First-principles data

Within r2SCAN on HSE06 geometries, a substitutional vanadium impurity at the zinc site in O1 Zn1 (charge +2, spin 1/2, about Cs symmetry, nucleus: Zn with 4 O at 1.94 to 2.10 Å, 3.28 Å from the atom with the most spin, mean of 4 alike) is found to have a quadrupole coupling constant of ⁶⁷Zn of 22.5 MHz and a Voronoi spin population of the atom of 0.003 electrons.